Simulation summary

r²SCAN on r²SCAN+rVV10 geometries run on (112̄0)-plane 180° domain wall of wz-Al₀.₈₃₃Sc₀.₀₈₃B₀.₀₈₃N, armchair 180° wall, one random site decoration, 240 sites (remark: not checked against measurements) finished: domain wall energy density = 233 mJ/m², average domain wall migration barrier per unit area for a one-step advance of a flat wall = 228 mJ/m²
r²SCAN with semicore states run on amorphous GaZnO_x (Ga/Zn = 1/5), Zn atom (bonded to 4 O at 1.93 to 2.07 Å), defect-free, melt-quenched sample 1 (remark: such values missed their lab check; a learned potential made the glass) finished: C_Q (e²qQ/h) of ⁶⁷Zn = 13.6 MHz
r²SCAN+rVV10//rev-vdW-DF2 run on the reaction Al(C2H5)I2* → Al(C2H5)I* + I* on Al-terminated Al3Ta(110) (remark: this method puts whole depositions too far uphill) finished: reaction energy for separately adsorbed reactants and products = 0.30 eV
r²SCAN+rVV10 run on isolated Co adatom on a pseudomorphic Pd monolayer on Mo(110) (remark: not checked against measurements; the added element's arrangement is assumed) finished: adatom migration barrier for hopping in the most favorable direction = 0.364 eV
r²SCAN-D4//ωB97X-D3(BJ) run on Si(SiCl₃)(g) dissociating to Si(g) and SiCl₃(g) (remark: not checked against measurements) finished: bond cleavage energy at 0 K = 2.71 eV
HSE06-D3(BJ)//r²SCAN+rVV10 run on amorphous Si3N4 with 4.3 NH2 and 4.3 NH per nm², reaction N-H* + SiMe3(NMe2) → N-SiMe3* + HNMe2 (first ligand exchange), 1.16 nm² surface cell (remark: not checked against measurements; its edge-sharing tetrahedra may be unusually reactive; one patch of a glass that a learned potential made) finished: reaction energy after desorption of the gaseous product, relative to the separated reactants = -0.54 eV, energy change from separated reactants to products still adsorbed on the surface = -1.07 eV, desorption energy E_des (gaseous product) = 0.53 eV
r²SCAN+rVV10 run on AlMe3 adsorbed on bare InAs(110), molecular adsorption, coverage 0.64 nm⁻² finished: net Bader charge of the adsorbate = 0.05 e, VL shift upon adsorption = 0.05 eV
PBE0-D3(BJ)/SMD//B3LYP-D4 with no outer waters run on aqueous conversion of [Co(C6H5O2)(H2O)4]⁺ (octahedral, quartet, ligand bound by 1 phenolic O and 1 phenolic OH, protonated at coordinated phenolic O) to [Co(C6H5O2)(H2O)3]⁺ (trigonal bipyramidal, quartet, ligand bound by 1 phenolic O and 1 phenolic OH, protonated at coordinated phenolic O), balanced by liquid water; ligand, in any protonation state: catecholate (remark: not checked against measurements) finished: ΔG° at 25 °C = 3.2 kJ/mol
r²SCAN+rVV10 run on phosphosilicate glass (P/Si molar ratio 0.125, simulated as Si₃₂P₄O₇₄), reaction P-O + H2 → P-H + H-O of one molecule with one P-O bond, at one 1.58 Å bond picked for a low product, with the attacked P bonded to 4 O, and the leaving O to 1 P and 1 Si at an angle of 147° to the bond, in the product (remark: the glass is a bond-switching model) finished: separation between the P under attack and the departing O = 3.37 Å, distance from the molecule-derived attacking H to the attacked P site = 1.39 Å, attacking hydrogen–transferred hydrogen separation = 3.07 Å, O(leaving)–H(transferred) distance = 0.97 Å
RPBE//r²SCAN+rVV10 run on adsorbate-free NiO(100), reaction Ni* + SiCl4(g) → [1 Si in Ni's place, with 2 Cl adsorbed]* + NiCl2(g) at a top Ni atom (originally bonded to 5 O), 1.38 nm² surface cell (remark: not checked against measurements) finished: reaction energy ΔE of the surface conversion = -0.57 eV
r²SCAN+rVV10//rev-vdW-DF2 run on surface decomposition of SiClN(CH₃)₂* to SiN(CH₃)₂* + Cl* on the Si termination of Mo₃Si(110) (remark: not checked against measurements) finished: reaction energy for separately adsorbed reactants and products = 0.35 eV
r²SCAN+rVV10 run on pristine Cu(111), reaction HfCl4 → HfCl3* + Cl* at a full inhibitor layer of diethyl sulfide (bound by Et2S → C4H9S* + ½ H2; 2.7 per nm²), 1.48 nm² supercell (remark: not checked against measurements; a higher saddle may lie on the way; the inhibitors move aside, over an unknown barrier) finished: ETS relative to the separated reactants = -0.85 eV, activation barrier from the adsorbed state = 0.27 eV, transition-state destabilization by the inhibitor (positive if raised), inhibited minus uninhibited surface at their respective best sites = 0.26 eV
transition-state theory on HSE06-D3(BJ)//r²SCAN+rVV10 run on amorphous Ta2O5 with 4.7 OH per nm², reaction C5H13O2Si* + H2 → C5H14O2Si + H* at a full inhibitor layer of trimethoxy(propyl)silane (bound by Si(nPr)(OMe)3 + H* → SiC5H13O2* + CH4O; 1.6 per nm²), 1.27 nm² cell, gas at 10 Pa (remark: r2SCAN+rVV10 missed its lab check on layers' densities and losses; one patch of a glass that a learned potential made; the loss may only thin the layer; the slab has a lower form) finished: log10(net TOF / s⁻¹) at 150 °C, without competing reactions = -24.6, log10(net TOF / s⁻¹) at 250 °C, without competing reactions = -19.4, log10(net TOF / s⁻¹) at 350 °C, without competing reactions = -15.8, log10(net TOF / s⁻¹) at 450 °C, without competing reactions = -13.3
ωB97M(2)//PBE0-D3(BJ) run on gas-phase reaction W(O)HBr3 → WOBr2 + HBr (remark: not checked against measurements; a ground state's spin is unsure) finished: reaction enthalpy at 298 K = 165.2 kJ/mol
r2SCAN run on InGaZnO₄ (amorphous, low density, 4.75 g/cm³), O atom (bonded to 1 In, 1 Ga and 1 Zn; 3.61 Å from the defect) at an O vacancy holding two H (charge 0; as two H on metals; the missing O was bonded to 1 Ga and 2 Zn; nearest metals Ga at 1.8 Å, Zn at 2.0 Å, Zn at 2.8 Å, In at 2.9 Å and Ga at 3.7 Å) (remark: such values missed their lab check; a learned potential made the glass) finished: nuclear quadrupole coupling constant C_Q of ¹⁷O = 4.30 MHz, asymmetry ηQ of the quadrupole coupling tensor = 0.62
PBEsol with a finer k-mesh on r²SCAN+rVV10 geometries run on TaC/Al₀.₆₇Sc₀.₃₃N/TaC stack in short circuit ((0001)-oriented wurtzite film, Ta-terminated (111) electrodes), thickness = 8 cation planes, lower-concentration cation in ordered zigzag chains, misfit strain applied to the rock-salt TaC electrodes, abrupt interfaces and a single domain assumed (remark: the same calculation in r2SCAN+rVV10 missed its lab check; carriers spilled into the film in r2SCAN+rVV10, so barriers and fields reflect a pinned band edge, not the interface; includes any change in the interface's bonding) finished: n-type Schottky barrier for P away from the electrode relative to P toward it = 1.13 eV